The (20-25) facet of Mn2Fe2Co [R-3m] was studied in r²SCAN, where its workfunction equals 3.60 eV.
The (01-18) facet of Hf2Zr2CN3 [R-3m] was studied in r²SCAN, where its workfunction equals 2.37 eV.